Simulation summary

We ran r²SCAN+rVV10 on Cs3YRu4Si2P2 (P4/mmm) and found that its mass per unit volume is 4.59 g/cc and its atomization energy per atom is 4.90 eV atom⁻¹. We ran r²SCAN+U on Ba2Ti13O22 (Cc) and found that its mass per unit volume is 4.85 g/cc and its decomposition energy (negative if stable) is -27 meV per atom. When Sr2LaV2O7 (P21/m) is calculated with r2SCAN, the mass per unit volume is 5.80 g/cc, the decomposition energy (negative if stable) is 2 meV per atom, the atomization energy per atom is 6.22 eV atom⁻¹ and the N(EF) is 0.11 per eV per atom. When Zn3RuW4O16 (P2/c) is calculated with r²SCAN+U, the mass per unit volume is 8.13 g/cc and the decomposition energy (negative if stable) is 37 meV per atom.